Calculated properties

Task: estimate the DFT-r2SCAN result for the (110) face of tetragonal Cu1 Ir1 Ti4 in No. 123 (8.5 Å film).
Answer: density of states within about 0.2 eV of the Fermi level 0.903 states/eV per atom

Q: What does WC give for the (100) surface of SrAgIn2Sn in I4mm (9.2 Å film) (remark: doubtful)?
A: The density of states within about 0.2 eV of the Fermi level is 0.525 states/eV per atom.

Task: estimate the DFT (LDA) result for the (100) face of tetragonal Cu2 La1 P2 in No. 139 (3.9 Å film).
Answer: density of states within about 0.2 eV of the Fermi level 0.457 states/eV per atom

Task: estimate the AM05 result for the (100) surface of LaPtAuSi2 in P4/nmm (12.9 Å film).
Answer: density of states within about 0.2 eV of the Fermi level 0.484 states/eV per atom

Q: What does HSE12s give for tetragonal La4 O1 Sn2 in No. 139?
A: The density of states within about 0.2 eV of the Fermi level is 1.034 states/eV per atom.

Task: estimate the DFT-PBEsol result for tetragonal Ga2 Ir1 La1 Ru1 in No. 119.
Answer: density of states within about 0.2 eV of the Fermi level 0.436 states/eV per atom

Task: estimate the BEEF-vdW result for the (100) face of tetragonal Ge3 Ru4 Ti1 in No. 139 (10.6 Å film) (remark: doubtful).
Answer: density of states within about 0.2 eV of the Fermi level 0.520 states/eV per atom

Task: estimate the r2SCAN+SOC result for the (100) face of orthorhombic Rh2 Ti1 in No. 65 (7.6 Å film).
Answer: density of states within about 0.2 eV of the Fermi level 0.721 states/eV per atom